Calculations on cubic Pd7Ga in Fm-3m, no. 225 with DFT (r2SCAN) yield a ⟨V_Bader⟩(Pd) of 15.1 Å3 and a ⟨V_Bader⟩(Ga) of 12.1 Å3.
With r2SCAN+rVV10, we obtain for monoclinic (HCl)(HI) in Cm, no. 8 a ⟨V_Bader⟩(H) of 6.1 Å3, a ⟨V_Bader⟩(I) of 47.7 Å3 and a ⟨V_Bader⟩(Cl) of 35.4 Å3.